Simulation summary

Ta2Rh9Zn [P4/mmm, #123] by r2SCAN → mean net atomic charge of Ta from Bader analysis 1.62 e, mean net atomic charge of Rh from Bader analysis -0.41 e, mean net atomic charge of Zn from Bader analysis 0.49 e
Y2Pd4InAl [P-3m1, #164] by r2SCAN → ε_1 at 633 nm -6.7, imaginary permittivity ε″ at 633 nm 8.6
NiPd2B [Pmma] by r2SCAN → worst-axis resistivity scaling figure of merit ρ_0 × λ 19.5 ×10⁻¹⁶ Ω m²
Ag2HgSnTe2S2 [C2] by r2SCAN+rVV10 → B_0 43 GPa